{"formula": "La(111) [Fm-3m]/Sb2Te(0001) [P-3m1] junction", "xc": "r2SCAN+rVV10", "interface separation energy [J m⁻²]": 2.07, "shortest nearest-neighbour distance across the interface [Å]": 3.03, "work function difference (La minus Sb2Te) [eV]": -1.02}
{"formula": "LaSn3(100) [Pm-3m]/TiC(100) [Fm-3m] junction", "xc": "r2SCAN+rVV10", "interface separation energy [J m⁻²]": 1.59, "shortest nearest-neighbour distance across the interface [Å]": 2.28, "work function difference (LaSn3 minus TiC) [eV]": -0.05}
{"formula": "UN2(110) [Fm-3m] covered by MnSe(100) [Fm-3m]", "xc": "r2SCAN+rVV10 with HSE06 band edges", "valence band lineup (MnSe measured from UN2) [eV]": 0.84, "conduction band lineup (MnSe measured from UN2) [eV]": 1.69}
{"formula": "B0.9Sc0.1O1.5/GaN insulator-semiconductor interface", "xc": "r2SCAN meta-GGA", "remark": "a learned potential made the glass", "volumetric mass density of the gate dielectric [g/cm³]": 1.759, "ε∞ of the gate dielectric": 2.091}
{"formula": "Sr0.9Y0.1O1.05/4H-SiC insulator-semiconductor interface", "xc": "r2SCAN with hybrid band edges", "remark": "a learned potential made the glass", "valence-edge offset (barrier for holes) [eV]": 2.127}
{"formula": "RuAl(100) [Pm-3m]/LaMg(100) [Pm-3m] junction", "xc": "r2SCAN+rVV10", "interface separation energy [J m⁻²]": 4.08, "shortest nearest-neighbour distance across the interface [Å]": 2.29, "work function difference (RuAl minus LaMg) [eV]": 1.90}
{"formula": "InSb(110) [F-43m]/HfSiO4(101) [I41/amd] junction", "xc": "r2SCAN+rVV10", "interface separation energy [J m⁻²]": 0.49, "shortest nearest-neighbour distance across the interface [Å]": 2.37, "potential step due to the interface dipole [eV]": 0.50}
{"formula": "c-BN(110)–TaN interface", "xc": "r2SCAN with HSE06 band edges", "remark": "this method failed its lab check", "Schottky barrier Φn [eV]": 3.12, "Schottky barrier Φp [eV]": 2.66}
{"formula": "La(0001) [P63/mmc]/HfS2(0001) [P-3m1] junction", "xc": "r2SCAN+rVV10", "shortest nearest-neighbour distance across the interface [Å]": 2.93, "potential step due to the interface dipole [eV]": -1.76}
{"formula": "BaTe3(001) [P-421m] covered by Sb2S3(100) [Pnma]", "xc": "r2SCAN+rVV10 with HSE06 band edges", "valence band lineup (Sb2S3 measured from BaTe3) [eV]": 0.21, "conduction band lineup (Sb2S3 measured from BaTe3) [eV]": 0.61}
{"formula": "Sn(100) on CoSi2(111) (fluorite structure)", "xc": "r2SCAN+rVV10", "work of interfacial separation per unit area [J m⁻²]": 1.79, "contact angle (CA) [°]": 0, "film–substrate separation [Å]": 2.18}
{"formula": "Pb in place of Ge or Si at the interface of Ge on Si0.25Ge0.75(001)", "case": "1.59×10¹⁴ per cm²", "xc": "HSE06 hybrid DFT", "remark": "the alloy is an ordered stand-in", "E_rel (Si site, Si0.25Ge0.75 interior, main interface site = 0) [eV]": 0.02, "energy with respect to the main interfacial site when replacing Ge in the first atomic layer of germanium [eV]": 0.01, "dopant energy on the Ge lattice site in the second Ge atomic layer from the interface, relative to the primary interface site [eV]": 0.00, "energy with respect to the main interfacial site when replacing Ge in the germanium interior [eV]": 0.01}
{"formula": "Fe(110) [Im-3m]/TiNiSn(110) [F-43m] junction", "xc": "r2SCAN+rVV10", "remark": "this method failed a lab check: work of separation", "interface separation energy [J m⁻²]": 4.23}
{"formula": "AlGaN (Al content 62.5%)/InGaN (In content 25%) heterojunction, (0001) orientation, at the in-plane lattice constant of GaN", "xc": "HSE06 + SOC", "remark": "this method failed a lab check: barrier for holes", "valence band lineup (Al0.625Ga0.375N measured from In0.25Ga0.75N) [eV]": -0.642}
{"formula": "BN(110) [F-43m]/Fe(110) [Im-3m] junction", "xc": "r2SCAN+rVV10", "remark": "this method missed its lab check", "clamped-ion relative permittivity of the film in the thickness direction": 4.48}
{"formula": "Pna21 MgSiN2(120) on P63/mmc BaAgSb(10-12)", "xc": "r2SCAN+rVV10 with HSE06 band edges", "valence band lineup (MgSiN2 measured from BaAgSb) [eV]": -2.84, "conduction band lineup (MgSiN2 measured from BaAgSb) [eV]": 2.40}
{"formula": "Bi(0001) deposited on BAs(110) (zinc blende structure)", "xc": "r2SCAN+rVV10", "remark": "this method failed its lab check", "work of interfacial separation per unit area [J m⁻²]": 0.48, "interfacial work of adhesion (bounded above by 2γ of the metal) [J m⁻²]": 0.48}
{"formula": "ZrO2(001) [P42/nmc]/Ta(100) [Im-3m] junction", "xc": "r2SCAN+rVV10", "remark": "an idealized interface; this method failed its lab check", "clamped-ion inverse interface capacitance [m²/F]": -2.3, "EOT increase with ions held fixed [Å]": -0.8}
{"formula": "MgS(100) [Fm-3m] covered by Sn2S3(001) [Pnma]", "xc": "r2SCAN+rVV10 with HSE06 band edges", "valence band lineup (Sn2S3 measured from MgS) [eV]": 0.67, "conduction band lineup (Sn2S3 measured from MgS) [eV]": -1.94}
{"formula": "AlGaAs2(110)–PdGa5 interface", "xc": "r2SCAN meta-GGA", "interface energy [J m⁻²]": 0.62}
{"formula": "ZnS(100) [F-43m] contacted by Co(100) [Fm-3m]", "xc": "r2SCAN+rVV10 with HSE06 band edges", "remark": "this method failed a lab check: a barrier's change between two metals on one substrate", "Schottky barrier Φn [eV]": 2.01, "Schottky barrier Φp [eV]": 1.40}
{"formula": "Na0.5Ag0.5TaO3/KTa0.75Sb0.25O3 heterojunction, (001) orientation, at the in-plane lattice constant of KTaO3", "xc": "a dielectric-dependent hybrid + SOC", "valence band lineup (Na0.5Ag0.5TaO3 measured from KTa0.75Sb0.25O3) [eV]": 0.615, "theoretical band gap Eg of Na0.5Ag0.5TaO3 [eV]": 3.525, "theoretical band gap Eg of KTa0.75Sb0.25O3 [eV]": 4.103}
{"formula": "3C-SiC(001)–Pt2Ge interface", "xc": "r2SCAN meta-GGA", "interface energy [J m⁻²]": 0.25}
{"formula": "BAs(110)–HfRu interface", "xc": "r2SCAN with HSE06 band edges", "remark": "this method failed its lab check", "Schottky barrier Φn [eV]": 1.48, "Schottky barrier Φp [eV]": 0.29}
{"formula": "N-terminated diamond(110)–ZrC interface", "xc": "r2SCAN with HSE06 band edges", "remark": "this method failed its lab check", "Schottky barrier Φn [eV]": 2.53, "Schottky barrier Φp [eV]": 2.77}
{"formula": "Sb2Se3(100) [Pnma]/Sr3As4(110) [Fdd2] junction", "xc": "r2SCAN+rVV10", "interface separation energy [J m⁻²]": 0.57, "shortest nearest-neighbour distance across the interface [Å]": 2.63, "potential step due to the interface dipole [eV]": 0.71}
{"formula": "Tc(10-10) [P63/mmc]/CdP2(100) [Pna21] junction", "xc": "r2SCAN+rVV10", "shortest nearest-neighbour distance across the interface [Å]": 2.33, "potential step due to the interface dipole [eV]": 0.81}
{"formula": "Zr(0001) on CaF2(111) (fluorite structure)", "xc": "r2SCAN+rVV10 with HSE06 band edges", "Schottky barrier Φn [eV]": 2.63}
{"formula": "MoO2(010) [P21/c]/YScO3(110) [Pnma] junction", "xc": "r2SCAN+rVV10", "remark": "this method failed a lab check: work of separation", "interface separation energy [J m⁻²]": 2.40}
{"formula": "SiSn (Sn content 9.375%)/Si0.6875Ge0.28125Sn0.03125 heterojunction, (001) orientation, at the in-plane lattice constant of Si0.5Ge0.5", "xc": "HSE06 + SOC", "conduction band lineup (Si0.6875Ge0.28125Sn0.03125 measured from Si0.90625Sn0.09375) [eV]": 0.112, "valence band lineup (Si0.90625Sn0.09375 measured from Si0.6875Ge0.28125Sn0.03125) [eV]": -0.025, "theoretical band gap Eg of Si0.90625Sn0.09375 [eV]": 0.839, "theoretical band gap Eg of Si0.6875Ge0.28125Sn0.03125 [eV]": 0.927}
{"formula": "Er(10-10) [P63/mmc]/Nb3Sn(100) [Pm-3n] junction", "xc": "r2SCAN+rVV10", "interface separation energy [J m⁻²]": 3.10, "shortest nearest-neighbour distance across the interface [Å]": 2.81, "work function difference (Er minus Nb3Sn) [eV]": -0.09}
{"formula": "In0.875Al0.125P0.625Sb0.375/AlSb heterojunction, (001) orientation, at the in-plane lattice constant of GaSb", "xc": "HSE06 + SOC", "conduction band lineup (AlSb measured from In0.875Al0.125P0.625Sb0.375) [eV]": 0.800, "valence band lineup (In0.875Al0.125P0.625Sb0.375 measured from AlSb) [eV]": -0.049, "theoretical band gap Eg of In0.875Al0.125P0.625Sb0.375 [eV]": 0.706, "theoretical band gap Eg of AlSb [eV]": 1.456}